DFT results

According to PET-OMat-S (machine-learned potential), MgNi2Sb (Fm-3m) has a Voigt–Reuss–Hill shear modulus of 35.82 GPa, a Hill Young's modulus EH of 97.08 GPa, an elastic stiffness coefficient c11 of 130.7 GPa, an elastic stiffness coefficient c12 of 102.1 GPa, an elastic stiffness coefficient c44 of 65.02 GPa and an isotropic Poisson ratio (VRH) of 0.355.
At the SevenNet-l3i5 (machine-learned potential) level, Ir6SnGe (P4/nbm) shows a Voigt–Reuss–Hill shear modulus of 44.47 GPa, a Hill Young's modulus EH of 127.2 GPa, a highest zone-center phonon frequency of the computed cell of 252.8 cm⁻¹, an energy relative to the ordered I-42m structure of -0.158 meV per atom, an isotropic Poisson ratio (VRH) of 0.429 and a polycrystalline P-wave velocity of 4.438 km s⁻¹.